DFT results

formula & symmetry & case & theory & remark & HSE06 diffusion barrier for interstitial copper along the most favourable path [eV] \\
\hline
HfSiO4 & I41/amd & ion: Cu, by: interstitial, directions: 1 & a search for hops corrected in HSE06 (with a learned potential, which alone relaxed some or all structures) & - & 0.02 \\
CrBO3 & R-3c & ion: Cu, by: interstitial, directions: 1 & HSE06 (on a learned potential's structures, which DFT didn't relax again where its forces were small, with any size correction from that potential's own relaxations, and in HSE06's lattice) & - & 0.57 \\
Ca5Mg4V6O24 & I4_122, no. 98 & ion: Cu, by: interstitial, directions: 1 & HSE06 (on a learned potential's structures, which DFT didn't relax again where its forces were small, with any size correction from that potential's own relaxations, and in HSE06's lattice) & - & 2.90 \\
pyrochlore Ca2Ta2O7 & - & ion: Cu, by: interstitial, directions: 1 & HSE06 (on a learned potential's structures, which DFT didn't relax again where its forces were small, with any size correction from that potential's own relaxations, and in HSEsol's lattice) & - & 1.99 \\
LiHf2O4F & Cmcm, no. 63 & ion: Cu, by: interstitial, directions: 1 & HSE06 (on a learned potential's structures, which DFT didn't relax again where its forces were small, with any size correction from that potential's own relaxations, and in HSE06's lattice) & - & 0.64 \\
CoAlO3 & R3c, no. 161 & ion: Cu, by: interstitial, directions: 1 & a search for hops corrected in HSE06 (with a learned potential, which alone relaxed some or all structures) & - & 3.05 \\
RaLa2O4 & Pnma, no. 62 & ion: Cu, by: interstitial, directions: 1 & a search for hops corrected in HSE06 (with a learned potential, which alone relaxed some or all structures) & - & 1.17 \\
Ni3TeO6 & R3, no. 146 & ion: Cu, by: interstitial, directions: 1 & a search for hops corrected in HSE06 (with a learned potential, which alone relaxed some or all structures) & - & 1.50 \\
MnPdTeO6 & P-31c, no. 163 & - & HSE06 (on a learned potential's structures, which DFT didn't relax again where its forces were small, with any size correction from that potential's own relaxations, and in HSE06's lattice) & - & 0.14 \\
ilmenite-type NiMnO3 & - & ion: Cu, by: interstitial, directions: 1 & a search for hops corrected in HSE06 (with a learned potential, which alone relaxed some or all structures) & - & 2.17 \\
FeAl3O6 & R3, no. 146 & ion: Cu, by: interstitial, directions: 1 & HSE06 (on a learned potential's structures, which DFT didn't relax again where its forces were small, with any size correction from that potential's own relaxations, and in HSE06's lattice) & here with no correction for the supercell's size & 1.03 \\
alpha-Bi2O3 & P2_1/c, no. 14 & - & a search for hops corrected in HSE06 (with a learned potential, which alone relaxed some or all structures) & - & 0.73 \\
ZrTi2O6 & Pnma, no. 62 & ion: Cu, by: interstitial, directions: 1 & a search for hops corrected in HSE06 (with a learned potential, which alone relaxed some or all structures) & - & 2.60 \\
MgTiN2 & Fd-3m, no. 227 & ion: Cu, by: interstitial, directions: 1 & HSE06 (on a learned potential's structures, which DFT didn't relax again where its forces were small, with any size correction from that potential's own relaxations, and in HSE06's lattice) & - & 1.72 \\
ScBO3 & Pnma, no. 62 & - & a search for hops corrected in HSE06 (with a learned potential, which alone relaxed some or all structures) & - & 1.20 \\
Magnéli phase V4O7 & - & - & HSE06 (on a learned potential's structures, which DFT didn't relax again where its forces were small, with any size correction from that potential's own relaxations, and in HSE06's lattice) & - & 0.57 \\
Ni7Ga2O10 & P1 & ion: Cu, by: interstitial, directions: 1 & a search for hops corrected in HSE06 (with a learned potential, which alone relaxed some or all structures) & - & 4.13 \\
Y2CoMnO6 & P2_1/c, no. 14 & ion: Cu, by: interstitial, directions: 1 & HSE06 (on a learned potential's structures, which DFT didn't relax again where its forces were small, with any size correction from that potential's own relaxations, and in HSE06's lattice) & - & 1.17 \\
Ni8Cr2O11 & P-1, no. 2 & - & a search for hops corrected in HSE06 (with a learned potential, which alone relaxed some or all structures) & - & 2.11 \\
Ba4HfTi3O12 & I4mm, no. 107 & - & HSE06 (on a learned potential's structures, which DFT didn't relax again where its forces were small, with any size correction from that potential's own relaxations, and in HSE06's lattice) & - & 0.7 \\
Y2(CN2)3 & C2/m & - & HSE06 (on a learned potential's structures, which DFT didn't relax again where its forces were small, with any size correction from that potential's own relaxations, and in HSE06's lattice) & - & 0.73 \\
GaAl3O6 & R3, no. 146 & ion: Cu, by: interstitial, directions: 1 & HSE06 (on a learned potential's structures, which DFT didn't relax again where its forces were small, with any size correction from that potential's own relaxations, and in HSE06's lattice) & - & 1.29 \\
Pb5ZrTi4O15 & Cmm2, no. 35 & - & a search for hops corrected in HSE06 (with a learned potential, which alone relaxed some or all structures) & here with no correction for the supercell's size & 0.81 \\
CaFe3Ti4O12 & Im-3, no. 204 & - & HSE06 (on a learned potential's structures, which DFT didn't relax again where its forces were small, with any size correction from that potential's own relaxations, and in HSE06's lattice) & - & 0.4 \\
Mg2Ti3O8 & P4_332, no. 212 & ion: Cu, by: interstitial, directions: 1 & HSE06 (on a learned potential's structures, which DFT didn't relax again where its forces were small, with any size correction from that potential's own relaxations, and in HSE06's lattice) & - & 1.99 \\
Y2In4O9 & P6_3cm, no. 185 & ion: Cu, by: interstitial, directions: 1 & a search for hops corrected in HSE06 (with a learned potential, which alone relaxed some or all structures) & - & 0.98 \\
Ca2RuO4 & Pbca, no. 61 & - & a search for hops corrected in HSE06 (with a learned potential, which alone relaxed some or all structures) & - & 0.3 \\
Be2SiO4 & Cc, no. 9 & ion: Cu, by: interstitial, directions: 1 & HSE06 (on a learned potential's structures, which DFT didn't relax again where its forces were small, with any size correction from that potential's own relaxations, and in HSE06's lattice) & - & 2.09 \\
Ni3(PO4)2 & Cmce, no. 64 & ion: Cu, by: interstitial, directions: 1 & HSE06 (on a learned potential's structures, which DFT didn't relax again where its forces were small, with any size correction from that potential's own relaxations, and in HSE06's lattice) & here with no correction for the supercell's size & 1.61 \\
V3(BO3)2 & P-31c, no. 163 & - & HSE06 (on a learned potential's structures, which DFT didn't relax again where its forces were small, with any size correction from that potential's own relaxations, and in HSE06's lattice) & - & 1.56 \\
Si35C37 & P-42m, no. 111 & - & HSE06 (on a learned potential's structures, which DFT didn't relax again where its forces were small, with any size correction from that potential's own relaxations, and in HSE06's lattice) & here with no correction for the supercell's size & 0.77 \\
SrSc2O4 & Cmcm, no. 63 & ion: Cu, by: interstitial, directions: 1 & HSE06 (on a learned potential's structures, which DFT didn't relax again where its forces were small, with any size correction from that potential's own relaxations, and in HSE06's lattice) & - & 2.66 \\